crystal	symmetry	method	CBM effective mass [m0]
ZnWO4	P2/c	DFT-r2SCAN	1.50
orthorhombic LuMnRbTe3	Cmcm	r2SCAN+rVV10	1.80
orthorhombic LiNbRb2Se4	Fddd	r2SCAN+rVV10	1.50
monoclinic Cs2GaO3Rb	C2/m	DFT-r2SCAN	0.38
rhombohedral Cl18Nb6Rb2V	R-3	r2SCAN+U	21.00
hexagonal Ba3Fe2O9Rh	P6_3mc	r2SCAN+U	2.70
monoclinic K4Np3O12Pa	C2/m	DFT-r2SCAN	7.00
RaCuSi2O6	I4/mmm	DFT-r2SCAN	49.00
orthorhombic Ag4I2O4Se	Pna2_1	DFT-r2SCAN	0.25
rhombohedral Ca2O6SnZr	R3	DFT-r2SCAN	0.81
monoclinic BrH6N2Na	C2/c	r2SCAN+rVV10	0.44
monoclinic Ag2Cr2S6V	C2/m	DFT-r2SCAN	4.00